First-principles data

bare m-HfO2(-111) surface, C atom (bonded to O, and to Hf of the surface) of intact adsorbed CO, adsorption density 0.76 nm⁻² by r2SCAN+rVV10 => bond length C-O 1.12 Å, bond length C-Hf (to the surface) 2.50 Å, height above the adsorbate-free surface's top heavy atom 1.3 Å